Calculated properties

Calculations on Sr2AlGeP [P21/m] with r2SCAN with spin–orbit coupling yield a spin splitting of the valence band of 0.00 meV, a valence-band spin-splitting constant of 0.00 eV Å, a conduction-band spin splitting of 0.00 meV and a spin-splitting parameter α of the conduction band of 0.00 eV Å.

Calculations on BiVO4 [Pbcn] with r2SCAN with spin–orbit coupling yield a spin splitting of the valence band of 0.00 meV, a valence-band spin-splitting constant of 0.00 eV Å, a conduction-band spin splitting of 0.00 meV and a spin-splitting parameter α of the conduction band of 0.00 eV Å.

With r2SCAN with spin–orbit coupling, we obtain for C19H12O2S [P-1] a spin splitting of the valence band of 0.00 meV, a valence-band spin-splitting constant of 0.00 eV Å, a conduction-band spin splitting of 0.00 meV and a spin-splitting parameter α of the conduction band of 0.00 eV Å.

With r2SCAN with spin–orbit coupling, we obtain for Rb2Li3GaS4 [Ibam] a spin splitting of the valence band of 0.00 meV, a valence-band spin-splitting constant of 0.00 eV Å, a conduction-band spin splitting of 0.00 meV and a spin-splitting parameter α of the conduction band of 0.00 eV Å.